Ni segregated to the coincidence interface between Rh(111) and TiN(001), one solute atom per 1.00 nm², matched at 16:11 surface cells, rotated by 4.3°, TiN strained by 2.4% and -0.8% by r²SCAN (remark: not checked against measurements; an idealized interface, with no sites tried inside the TiN; the host has moments that may be an artifact) => surface segregation energy, substitutional solute in bulk Rh to the Rh fracture surface, negative if bound -0.19 eV
Mo at the fcc Rh Σ9 (221)[1$\bar{1}$0] symmetric tilt GB, one solute atom per 0.87 nm² by r²SCAN (remark: not checked against measurements; the host has moments that may be an artifact) => segregation energy to the free surface, referenced to a substitutional solute in bulk Rh, most favourable site on either fracture surface (negative favours segregation) -0.36 eV